Computed values

formula & system & functional & remark & result \\
\hline
ZnSe (F-43m) at a substitutional Na doping level of 6.9×10²⁰ cm⁻³ (Zn-site dopant fraction x = 3.12%) & neutral dopants on a regular lattice, r2SCAN cell of the dopant-free crystal, SOC off & HSE06 on r²SCAN geometries & not checked against measurements & E$_{VBM}$ − E$_F$ of the pure host at equal hole concentration with a homogeneous compensating background charge 0.151 eV \\
AlSb (F-43m) at a substitutional Zn doping level of 5.4×10²⁰ cm⁻³ (Al-site dopant fraction x = 3.12%) & non-SOC calculation, ordered array of charge-neutral dopants, undoped r2SCAN+rVV10 cell parameters & TASK on r²SCAN geometries & not checked against measurements & Fermi level position below the valence band maximum 0.172 eV; depth of the Fermi level below the CBM 2.210 eV \\
2H-MoTe2 (P63/mmc) with V on 12.5% of the Mo sites (1.6×10²¹ cm⁻³) & bulk layered crystal, periodic array of neutral dopants, at the undoped r2SCAN+rVV10 lattice, no spin-orbit coupling & r²SCAN on r²SCAN+rVV10 geometries & not checked against measurements & Fermi level position below the VBM in a rigid-band model of the undoped host with the same number of holes 0.226 eV; DOS at the Fermi level in the rigid-band approximation (undoped host, same hole density) 2.1e+22 per eV per cm³ \\
thallium-doped Si$_3$Ge (P-4m2) with [Tl_Ge] = 1.5×10²¹ cm⁻³ (12.5% of that sublattice) & ordered-alloy model without spin-orbit coupling, periodic arrangement of neutral dopant atoms, undoped bulk r2SCAN cell dimensions & HSE06 on r²SCAN geometries & not checked against measurements & E$_{VBM}$ − E$_F$ of the pure host at equal hole concentration with a homogeneous compensating background charge 0.434 eV \\
InSb (F-43m) at a substitutional C doping level of 4.5×10²⁰ cm⁻³ (Sb-site dopant fraction x = 3.12%) & non-SOC calculation, ordered array of charge-neutral dopants, undoped r2SCAN+rVV10 cell parameters & LAK on r²SCAN geometries & not checked against measurements & Fermi level position below the valence band maximum 0.178 eV; depth of the Fermi level below the CBM 0.281 eV \\
As-doped 2H-MoTe$_2$ (P63/mmc) with 1.56% of Te sites substituted (4.1×10²⁰ cm⁻³) & layered bulk, periodic dopants (q = 0), undoped r2SCAN+rVV10 cell, w/o SOC & LAK on r²SCAN+rVV10 geometries & not checked against measurements & Fermi level position below the VBM in a rigid-band model of the undoped host with the same number of holes 0.104 eV; DOS at the Fermi level in the rigid-band approximation (undoped host, same hole density) 7.1e+21 per eV per cm³ \\
Ge (Fd-3m) doped with 1.56 at.% substitutional Cd (6.8×10²⁰ cm⁻³) & periodic dopants in charge state q = 0, undoped lattice parameters from r2SCAN, w/o SOC, CB edge taken as E$_c$(L) & HSE06 on r²SCAN geometries & not checked against measurements & E$_{VBM}$ − E$_F$ of the pure host at equal hole concentration with a homogeneous compensating background charge 0.495 eV \\
InAlP$_2$ (P-4m2) with a substitutional Mg concentration of 6.8×10²⁰/cm³ (6.25% of Al lattice sites) & ordered-alloy model without spin-orbit coupling, periodic arrangement of neutral dopant atoms, undoped bulk r2SCAN cell dimensions & TASK on r²SCAN geometries & not checked against measurements & Fermi level position below the valence band maximum 0.202 eV; depth of the Fermi level below the CBM 2.780 eV \\
GaAlAs2 (P-4m2) with Be on 6.25% of the Al sites (6.8×10²⁰ cm⁻³) & ordered alloy, periodic array of neutral dopants, at the undoped r2SCAN lattice, no spin-orbit coupling & HSE06 on r²SCAN geometries & not checked against measurements & Fermi level position below the VBM in a rigid-band model of the undoped host with the same number of holes 0.188 eV; DOS at the Fermi level in the rigid-band approximation (undoped host, same hole density) 5.7e+21 per eV per cm³ \\
InSb (F-43m) at a substitutional Cd doping level of 4.5×10²⁰ cm⁻³ (In-site dopant fraction x = 3.12%) & non-SOC calculation, ordered array of charge-neutral dopants, undoped r2SCAN+rVV10 cell parameters & DFT-r2SCAN & not checked against measurements & E$_{VBM}$ − E$_F$ of the pure host at equal hole concentration with a homogeneous compensating background charge 0.199 eV \\
2H-MoTe2 (P63/mmc) with Nb on 2% of the Mo sites (2.6×10²⁰ cm⁻³) & bulk layered crystal, periodic array of neutral dopants, at the undoped r2SCAN+rVV10 lattice, no spin-orbit coupling & r²SCAN on r²SCAN+rVV10 geometries & not checked against measurements & Fermi level position below the VBM in a rigid-band model of the undoped host with the same number of holes 0.097 eV; DOS at the Fermi level in the rigid-band approximation (undoped host, same hole density) 5.3e+21 per eV per cm³ \\
BP (F-43m) with Be on 1.56% of the B sites (6.7×10²⁰ cm⁻³) & periodic array of neutral dopants, at the undoped r2SCAN lattice, no spin-orbit coupling & TASK on r²SCAN geometries & not checked against measurements & E$_{VBM}$ − E$_F$ of the pure host at equal hole concentration with a homogeneous compensating background charge 0.260 eV \\
Cd-doped γ-InSe (space group R3m), 3.12% Cd on the In sublattice, 5.3×10²⁰ cm⁻³ & bulk layered crystal, periodic neutral dopants, site beside 3 Se and 1 In (lower half of its layer, along z), undoped r2SCAN+rVV10 lattice, site symmetry 3m, no SOC & r²SCAN on r²SCAN+rVV10 geometries & not checked against measurements; another form is close in energy, and other methods may prefer it & Fermi level position below the valence band maximum 0.291 eV; depth of the Fermi level below the CBM 1.082 eV \\
γ-InSe (R3m) with P on 3.12% of the Se sites (5.3×10²⁰ cm⁻³) & bulk layered crystal, periodic array of neutral dopants, site beside 3 In (in its layer's lower half, along z), at the undoped r2SCAN+rVV10 lattice, site symmetry 3m, no spin-orbit coupling & TASK on r²SCAN+rVV10 geometries & not checked against measurements; another form is close in energy, and other methods may prefer it & E$_{VBM}$ − E$_F$ of the pure host at equal hole concentration with a homogeneous compensating background charge 0.324 eV \\